B3LYP run on GaAl2P3 (space group Cc) finished: calculated min. direct gap = 3.30 eV, calculated band-gap energy (incl. SOC) = 2.95 eV, ρ = 2.85 g/cm3, energy relative to competing phases = 3 meV atom⁻¹
DFT (r2SCAN) run on MgHfIr2 (space group Fm-3m) finished: net spin moment = 0.00 μB per atom
DFT (r2SCAN) run on Ti2NbC (space group C2/m) finished: net spin moment = 0.00 μB per atom
DFT (PBEsol) run on Ru5Rh (space group Cm) finished: net spin moment = 0.00 μB per atom
DFT (r2SCAN) run on SnGeO4 (space group Cmmm), neutral O vacancy, O-rich finished: defect formation energy = 4.17 eV
DFT (r2SCAN) run on Sr2Zn2In (space group C2/c), (110) surface finished: surface energy per unit area = 0.65 J/m^2
G0W0 with spin-orbit coupling run on PtGeS (space group Pca2_1) finished: calculated band gap Eg = 1.43 eV
the study of a defect (r²SCAN+rVV10, against HSE06's band edges) run on Mg4Se3S (space group R3m), Sb on Se's site finished: mid-gap defect formation energy in the most favourable chemical-potential limit = 1.63 eV
DFT (r2SCAN) run on Sr2OTe (space group P4/nmm) finished: ΔHf = -2.26 eV per atom
the study of adsorption in HSE06 (starting from r²SCAN's structures) run on Ca4CoO6(11-20) (space group R-3c) finished: HSE06 adsorption energy of H = -2.04 eV
RPBE run on NdMnSi(001) (space group P4/nmm) finished: DFT (RPBE) adsorption energy for O* = -1.49 eV, DFT (RPBE) adsorption energy for N* = -1.05 eV, RPBE adsorption energy difference E_ads(N) − E_ads(O) = 0.442 eV
DFT (r2SCAN) run on Pd3Pt2 (space group I4/mmm) finished: net spin moment = 0.39 μB per atom
a hydrogen-like model (on r²SCAN's band mass) run on Cu2GeS3 (space group Imm2), copper vacancy defect (remark: a hydrogen-like estimate) finished: defect acceptor charge transition level (CTL) relative to EV from the HSE06 hybrid functional = 0.04 eV, deepest defect level from the nearest band edge (HSE06) = 0.04 eV
r²SCAN, with faces that a learned potential relaxed and DFT didn't run on Ni2VTe3 (space group P6_3/mmc) finished: nanoparticle formation energy ΔEf at a size of 5 nm, using slab models relaxed only with a machine-learned interatomic potential = -0.162 eV per atom
DFT (r2SCAN) run on TiMo2Si6 (space group C222) finished: mean formation energy of a set of vacancies = 1.68 eV
a hydrogen-like model (on r²SCAN's band mass) run on stannite Cu2HgSnS4, hydrogen interstitial (remark: a hydrogen-like estimate) finished: HSE06 donor ionization energy = 0.00 eV, deepest defect level from the nearest band edge (HSE06) = 0.00 eV
DFT (r2SCAN) run on Li2NiSi (space group F-43m), (110) surface, no spin finished: E_vac − EF = 3.79 eV
the study of a defect in DD-RSH-CAM (with r²SCAN's lattice and size correction) run on Zn2SnGeP4 (space group I-4), zinc-on-germanium antisite defect finished: defect acceptor ionization energy EA − EV from DD-RSH-CAM = 0.37 eV, DD-RSH-CAM energy separation between the deepest defect level and the nearer of the VBM and CBM = 0.65 eV
optB86b-vdW run on HfTe3 (space group P2_1/m) finished: ρ = 8.11 g/cm3, energy relative to competing phases = -7 meV atom⁻¹, electronic DOS g(EF) = 0.33 per eV per atom
r²SCAN+rVV10 run on Zr6Ni23 (space group Fm-3m) finished: equilibrium crystal shape (ECS) elongation = 1, flatness of the equilibrium crystal habit = 1, area-weighted mean surface energy from the Wulff construction = 2.642 J/m^2, formation energy at a particle size of 5 nm = -0.080 eV per atom, equilibrium crystal shape (ECS) sphericity Ψ = 0.97
r²SCAN+rVV10 run on Cs3NbCl8 (space group P63mc) finished: net spin moment = 0.00 μB per atom
DFT (r2SCAN) run on monoclinic wolframite-type CuWO4 (space group P2/c) finished: net spin moment = 0.00 μB per atom
DFT (r2SCAN) run on Ta3In (space group P4/mmm) finished: ΔHf = 0.00 eV per atom
r²SCAN+rVV10 run on CdCl2 (space group R-3m) finished: modulus of elasticity in shear = 12 GPa, tensile modulus = 30 GPa
r²SCAN+U run on Li3Ti2V3O10 (space group C2/m) finished: largest local moment = 1.51 μB, volume magnetization μ0M = 0.00 T, energy of the lowest non-ferromagnetic order relative to the ferromagnetic state = -14 meV per magnetic atom
DFT (r2SCAN) run on Gd2Si2O7 (space group P21/c), interstitial Al (remark: may include the filling of a band) finished: Eb of one added Al atom = -3.96 eV, voltage for inserting one aluminum atom = -1.32 V
r²SCAN+rVV10 run on PbGe3(111) (space group P-4m2) finished: surface energy per unit area = 0.78 J/m^2
DFT (r2SCAN) run on MgZnO2(130) (space group Pmc2_1) finished: surface energy per unit area = 1.33 J/m^2
DFT (r2SCAN) run on Pd3Se2(10-11) (space group R32) finished: adsorption energy E_ads of O at the r2SCAN level = 2.15 eV, OH adsorption energy (r2SCAN) = 0.81 eV, E_ads(O) − E_ads(OH) (r²SCAN) = 1.35 eV
r²SCANh run on Ca3SnTe4 (space group P4/mmm) finished: volume per atom = 32.6 Å³/atom
r²SCAN+D4 run on TiTa2Se7 (space group C2/m) finished: B0 = 44 GPa
DFT (r2SCAN) run on AcAlO3 (space group Pm-3m) finished: modulus of elasticity in shear = 135 GPa, tensile modulus = 331 GPa